When Na6LiAl3Ge2O12 [No. 10] is calculated with HSE06 hybrid DFT, the calculated band gap is 5.45 eV. We ran r²SCAN+U on Ag2MnTeO6 [No. 163] (remark: the magnetic order is undecided) and found that its largest atomic moment is 2.66 μB, its magnetisation is 0.00 T and its lead of parallel spins over the best other order is 0.0 meV per magnetic atom. In the lab, GeSe (Pnma) shows a cohesive energy of 642 kJ/mol (heats of formation). In the lab, GeSe (orthorhombic, Pnma) shows a density of 5.52 g/cm³. When GeSe [P213] is calculated with r2SCAN meta-GGA, the density is 5.00 g/cm³ and the cohesive energy is 3.37 eV/atom. When the Tm-Mg compound TmMg2 [No. 139] is calculated with r2SCAN meta-GGA, the density is 4.80 g/cm³ and the states at Fermi level is 0.661 per eV per atom. We ran HSE06 hybrid DFT on LiMg2AlTeSe3 [No. 31] and found that its calculated band gap is 3.65 eV. We ran r²SCAN+U on copper chromium iridium oxide (Cu3Cr2IrO6) [No. 12] and found that its volume is 11.3 Å³/atom. When Cu16Zn8Ge7RuS32 [No. 81] is calculated with r²SCANh, the magnetic moment is 0.00 μB/atom. We ran G0W0@r²SCAN (with r²SCAN's spin-orbit coupling added) on InSe3 [P1] and found that its calculated least direct gap by G0W0 with spin-orbit coupling is 1.68 eV and its calculated excess of the least direct gap over the band gap by G0W0 with spin-orbit coupling is 0.08 eV.